Ag1 Al2 Au2 Y1 (P-3m1, No. 164) by r2SCAN → resistivity times mean free path along worst axis 17.5 ×10⁻¹⁶ Ω m²
Ga2 Gd2 O1 Sc2 (I4/mmm, No. 139) by r2SCAN → resistivity times mean free path along worst axis 101 ×10⁻¹⁶ Ω m²
La1 Mg3 Ru1 (P2<sub>1</sub>/m, No. 11) by r2SCAN → resistivity times mean free path along worst axis 36.4 ×10⁻¹⁶ Ω m²
Ca3 O6 Ta1 (R-3, No. 148) by r2SCAN → resistivity times mean free path along worst axis 58.7 ×10⁻¹⁶ Ω m², spin polarisation of current -100 %
Y2Al3 (Fdd2) by r2SCAN → resistivity times mean free path along worst axis 37.1 ×10⁻¹⁶ Ω m², spin polarisation of current 10 %
Ca1 Ni2 Si1 (Pmmn, No. 59) by r2SCAN → resistivity times mean free path along worst axis 139 ×10⁻¹⁶ Ω m²
Ba2RhAuGe (P4/nmm) by r2SCAN → resistivity times mean free path along worst axis 49.8 ×10⁻¹⁶ Ω m²
Cr1 Mn8 Nb3 (Cm, No. 8) by r2SCAN → resistivity times mean free path along worst axis 40.3 ×10⁻¹⁶ Ω m², spin polarisation of current -27 %
Pd1 Pt3 Zn4 (I4/mmm, No. 139) by r2SCAN → resistivity times mean free path along worst axis 15.5 ×10⁻¹⁶ Ω m²
Ag1 Ge3 La2 Pt4 (P-4m2, No. 115) by r2SCAN → resistivity times mean free path along worst axis 33.5 ×10⁻¹⁶ Ω m²
Ti4RhIr (P4/mmm) by r2SCAN → resistivity times mean free path along worst axis 24.4 ×10⁻¹⁶ Ω m²
La4AgC (C2/c) by r2SCAN → resistivity times mean free path along worst axis 36.1 ×10⁻¹⁶ Ω m², spin polarisation of current -5 %